Q: What does HSE give for LiBa4Bi3O12 (Im-3m, No. 229) (remark: doubtful)?
A: The mh* (harmonic average over directions) is 1.542 m₀.

Task: estimate the OFR2 result for BaAl2S4 (Cccm, No. 66).
Answer: mh* (harmonic average over directions) 0.852 m₀

Q: What does GGA-PBEsol give for Li2GeS3 (Imm2, No. 44)?
A: The mh* (harmonic average over directions) is 1.038 m₀.

Q: What does r²SCAN give for K2Cd2F2BrCl3 (Pm, No. 6) (remark: doubtful)?
A: The mh* (harmonic average over directions) is 1.383 m₀.

Task: estimate the GGA-PBEsol result for FrAgSnCl2F4 (C2) (remark: doubtful).
Answer: mh* (harmonic average over directions) 5.854 m₀

Q: What does GGA-PBEsol give for SrB2C2 (I4/mcm, No. 140)?
A: The mh* (harmonic average over directions) is 0.513 m₀, the Hill shear modulus is 96.82 GPa, the aggregate Young's modulus Y (VRH) is 234.5 GPa, the C11 is 383.9 GPa, the C12 is 196.5 GPa and the C13 is 26.09 GPa.

Task: estimate the r²SCAN result for Ra4Mg4SbP3H4 (P3m1) (remark: doubtful).
Answer: mh* (harmonic average over directions) 1.100 m₀

Q: What does rev-vdW-DF2 give for Sn3SSe5 (P31m)?
A: The mh* (harmonic average over directions) is 0.643 m₀, the Hill shear modulus is 18.67 GPa, the aggregate Young's modulus Y (VRH) is 47.04 GPa, the C11 is 101.0 GPa, the C12 is 28.28 GPa and the C13 is 16.59 GPa.

Q: What does DFT-LDA give for Pb2Ti4O9Cl2 (C2/m, No. 12)?
A: The mh* (harmonic average over directions) is 1.803 m₀.

Q: What does r²SCAN give for CoPTe (Pca21)?
A: The mh* (harmonic average over directions) is 0.335 m₀.

Q: What does DFT-LDA give for ordered MgAl0.5Ga1.5O4 (R-3m, No. 166)?
A: The mh* (harmonic average over directions) is 1.422 m₀.

Q: What does r²SCAN+D3(BJ) give for HgB2C8N8 (P-3m1) (remark: doubtful)?
A: The mh* (harmonic average over directions) is 3.550 m₀.